Q: What does r²SCAN give for the Mössbauer signal from 193Ir nuclei in Al2CuIr2Ti2Mg (P-4m2, #115)?
A: The average Mössbauer isomer shift (IS) referenced to iridium metal is 1.23 mm/s.

Task: estimate the r²SCAN result for the Mössbauer signal from 193Ir nuclei in Ir3W2Mg (P4/mmm, #123).
Answer: average Mössbauer isomer shift (IS) referenced to iridium metal 0.72 mm/s

Q: What does r²SCAN give for the Mössbauer signal from 193Ir nuclei in Ir2RuHf3 (Cmmm, #65)?
A: The average Mössbauer isomer shift (IS) referenced to iridium metal is 1.38 mm/s.

Q: What does r²SCAN give for the Mössbauer signal from 193Ir nuclei in Ir4Zr3Sc (Pmmm, #47)?
A: The average Mössbauer isomer shift (IS) referenced to iridium metal is 1.28 mm/s.

Task: estimate the r²SCAN result for the Mössbauer signal from 193Ir nuclei in Ir3MgLa2P4 (P-4m2, #115).
Answer: average Mössbauer isomer shift (IS) referenced to iridium metal 0.03 mm/s

Q: What does r²SCAN give for the Mössbauer signal from 193Ir nuclei in SnIr5Mg2Si2 (P4/mbm, #127)?
A: The average Mössbauer isomer shift (IS) referenced to iridium metal is -0.53 mm/s.

Q: What does r2SCAN+rVV10 give for the Mössbauer signal from 193Ir nuclei in IrNbS4 (Pmn21, #31)?
A: The average Mössbauer isomer shift (IS) referenced to iridium metal is -0.29 mm/s.

Task: estimate the r²SCAN result for the Mössbauer signal from 193Ir nuclei in Ga8Ir3Er3 (Immm, #71).
Answer: average Mössbauer isomer shift (IS) referenced to iridium metal -0.22 mm/s